Computed values

Sc4PtAu3 [Pmm2] was studied in DFT (r2SCAN), where its states at the Fermi level per eV per atom of its element (Sc 3d) equals 0.99, its states at the Fermi level per eV per atom of its element (Pt 5d) equals 0.10 and its states at the Fermi level per eV per atom of its element (Au 5d) equals 0.047.
Ba3In2Ge2 [C2/m] was studied in DFT (r2SCAN), where its nearest neighbours (Ge–Ge) equals 2.63 Å, its nearest neighbours (In–Ge) equals 2.74 Å, its nearest neighbours (Ba–Ge) equals 3.36 Å and its nearest neighbours (Ba–In) equals 3.52 Å.
Within r2SCAN+rVV10, C12H12CdI2N2 [C2/c] is found to have an electrons per atom (filled shells, N 2p) of 3.5, a band centre from the valence band top (filled shells, N 2p) of -4.37 eV, an electrons per atom (filled shells, H 1s) of 0.7, a band centre from the valence band top (filled shells, H 1s) of -5.54 eV, an electrons per atom (filled shells, Cd 4d) of 10 and a band centre from the valence band top (filled shells, Cd 4d) of -7.07 eV.
Zr5Te4 [I4/m] was studied in DFT (r2SCAN), where its interband ε2 (3 eV) equals 9.1 and its interband ε2 (5 eV) equals 8.0.